Computed values

LuAuSi [P63mc], on the lattice of LaAuSi / DFT-HSE06 (remark: doubtful) / electronic DOS in a window of about ±0.2 eV centered on the Fermi energy: 0.366 states/eV per atom
AgZr3 [Pm-3n] / DFT (LDA) / electronic DOS in a window of about ±0.2 eV centered on the Fermi energy: 1.333 states/eV per atom